Computed values

1. Ti(NH2)F2 on N/Ti-terminated TiN(100): rev-vdW-DF2 longest N-H bond length within the adsorbate 1.03 Å
2. bare Cu(111), tetrakis(dimethylamido)hafnium adsorbed on a full inhibitor layer of acetic acid (bound by AcOH → C2H3O2* + ½ H2; 6.7 per nm²), less one molecule per cell,, 1.48 nm² cell: optB88-vdW//r2SCAN+rVV10 (remark: not checked against measurements) molecular adsorption energy (negative if bound) -0.98 eV
3. gas-phase formation of RhH(CO)2 and BH2CH2CHCH2 from Rh(CH2CHCH2)(CO)2 and BH3 via ligand exchange: PW6B95-D3(BJ)//ωB97X-D3(BJ) (remark: not checked against measurements) reaction enthalpy at 298 K 89.3 kJ/mol
4. SiMe3Cl adsorbed on bare rutile SnO2(110), coverage 0.78 × 10¹⁴ cm⁻², molecular state: r2SCAN+rVV10 (remark: at best metastable, as a reacted form is lower in r2SCAN+rVV10) deformation energy of the surface 0.12 eV, deformation energy of the adsorbate 0.13 eV, interaction energy of the deformed adsorbate and surface -1.55 eV, nonlocal dispersion term of the adsorption energy -0.46 eV
5. Ga_Si in NiSi(111) (Ni/Si-terminated, site depth 4.9 Å), cell edges b₀ < a₀ < c₀: r2SCAN+rVV10 on rescaled rev-vdW-DF2 geometries (remark: the same calculation in rev-vdW-DF2 missed its lab check on pure metals) substitution energy (Ga taken from gaseous GaH3 minus 3/2 H2, Si returned to solid Si) -1.32 eV
6. Si dangling bond (backed by three N) near the interface of SiO2 on Si3N4 (model 2), d_int = 5.4 Å (in a-Si3N4, from interface #1): hybrid DFT (HSE06) (remark: one site in one model; a metastable level; this method missed its lab check; includes rebonding) vertical level above valence band of amorphous Si3N4 (charge 0 to +1) 0.33 eV, relaxation energy after the vertical transition (charge 0 to +1) 1.47 eV, mass-weighted displacement ΔQ between the charge states (+1/0) 5.8 amu^½ Å
7. Al-terminated L10 TiAl(110) with a flat, clean surface, (1×1) surface cell: r2SCAN + Boltzmann transport (remark: this method missed its lab check on pure metals) diffuseness 1 - p of electron scattering (share of drift momentum lost, 0 if specular) 0.065, added resistivity times thickness per surface of a thick film (averaged over current directions) 1.07 μΩ cm nm, added resistivity times thickness per surface of a thick film (current along [1-10]) 1.51 μΩ cm nm, added resistivity times thickness per surface of a thick film (current along [001]) 0.63 μΩ cm nm, diffuseness 1 - p of electron scattering (share of drift momentum lost, 0 if specular) (before relaxation) 0.085, added resistivity times thickness per surface of a thick film (if it were fully diffuse) 16.43 μΩ cm nm
8. the reaction AlH(CH3)2I* → Al(CH3)2I* + H* on Al-terminated Al3Ta(110): optB88-vdW//rev-vdW-DF2 (remark: the same calculation in rev-vdW-DF2 missed its lab check; the saddle is mainly another motion than the bond's breaking) activation barrier from the adsorbed reactant 0.67 eV